We ran SevenNet-0 (machine-learned potential) on rhombohedral SnBi2Te4 (tin bismuth telluride) (R-3m, #166) (remark: doubtful: it includes the strain energy of another functional's geometry) and found that its E_form is -0.3 eV per atom. In the lab, SnBi2Te4 (R-3m) shows a formation enthalpy of -170.5 kJ/mol, or -0.2524 eV/atom (298 K, EMF).

We ran DFT-PBEsol on trigonal BaSr2Nb3O9 (barium strontium niobium oxide) (P-3m1, #164) and found that its E_form is -3.0 eV per atom.

When Zr3Mo3GaSn (R3) is calculated with SevenNet-l3i5 (machine-learned potential), the volume per atom is 18 Å³ per atom.

When tetragonal Sr2ZrTiO6 (strontium zirconium titanium oxide) (P4/mmm, #123) is calculated with DFT-PBE, the bulk elastic modulus is 160 GPa.